Computed values

| Formula | Case | Functional | Remark | Implicit solvation contribution to the free energy barrier at 25 °C [kJ mol⁻¹] | Zero-point energy contribution to the Gibbs free energy of activation at 25 °C [kJ mol⁻¹] | Thermal enthalpy contribution to ΔG‡ at 25 °C [kJ mol⁻¹] | -TΔS term in the Gibbs free energy barrier at 25 °C [kJ mol⁻¹] |
|---|---|---|---|---|---|---|---|
| wet-etch step in which HCl in water breaks the In-N bond of the InN cluster model In(OH)F(H$_{2}$O)-NHIn(OH)$_{2}$(H$_{2}$O) | 3 more waters included explicitly, 1 mol dm⁻³ etchant with its components already associated, metal first takes up the new ligand | ωB97M-V/SMD//B3LYP-D4 | this method missed its lab check; the metal has fewer neighbors than in many solids, so may react far more easily than its film; the metal may hold too few waters; ωB97M-V's barriers on metals are below measured ones; forms with a further bridge, which can be much lower, were left out | -0.8 | -2.5 | -3.4 | 6.6 |